First-principles data

At the r²SCAN+rVV10 level, HfSe2 (space group R-3m) shows a lowest optical phonon frequency at Γ (imaginary shown as negative) of 104.6 cm^-1.
At the BEEF-vdW level, MgHf3N4 (space group Pm-3m) shows a lowest optical phonon frequency at Γ (imaginary shown as negative) of 134.8 cm^-1.
At the DFT-r2SCAN level, ordered Mg0.5Cd0.5S0.5Se0.5 (space group Pmm2) (biaxial ε_∥ = -0.8%, (010) plane) shows a lowest optical phonon frequency at Γ (imaginary shown as negative) of 66.19 cm^-1, a Tr(κ_L)/3 at 300 K of 9.363 W/(m K) and a directionally averaged lattice thermal conductivity at 300 K without isotope scattering of 9.724 W/(m K).
At the DFT-PBEsol level, AgGa4AlSe8 (space group P-42m) shows a lowest optical phonon frequency at Γ (imaginary shown as negative) of 40.45 cm^-1.
According to DFT-PBEsol, CsNa2LaCl6 (space group R3) has a lowest optical phonon frequency at Γ (imaginary shown as negative) of 41.19 cm^-1, an average ε_∞ of 2.725, a static refractive index n(0) averaged over directions of 1.651 and an optical birefringence (extraordinary minus ordinary) of -0.013.
According to DFT-PBEsol, Sn3Ge5 (space group P-4m2) has a lowest optical phonon frequency at Γ (imaginary shown as negative) of 46.18 cm^-1.
At the DFT-r2SCAN level, AgCuIn2Bi2 (space group F222) shows a lowest optical phonon frequency at Γ (imaginary shown as negative) of 25.51 cm^-1.
According to DFT-r2SCAN, TaAu (space group P4/nmm) has a lowest optical phonon frequency at Γ (imaginary shown as negative) of 47.10 cm^-1.
According to DFT-PBEsol, Cu2SnSiP4 (space group I-4) has a lowest optical phonon frequency at Γ (imaginary shown as negative) of 91.66 cm^-1, a ρ_ab (phonon-limited, 300 K) of 34.44 μΩ cm, a phonon contribution to the c-axis resistivity at 300 K of 30.58 μΩ cm, a λ_ep of 0.489 and a 300 K electron mean free path of 6.073 nm.
At the PET-OMat-S (machine-learned potential) level, Ba2P (space group Pnnm) shows a lowest optical phonon frequency at Γ (imaginary shown as negative) of 44.13 cm^-1.
At the DFT-r2SCAN level, CaAg2Sn3 (space group P6/mmm) shows a lowest optical phonon frequency at Γ (imaginary shown as negative) of -33.44 cm^-1.
At the DFT-HSE06 level, MgZn2Al3 (space group Cmmm) (at the lattice parameters of MgZn2Ga3) shows a lowest optical phonon frequency at Γ (imaginary shown as negative) of 80.67 cm^-1.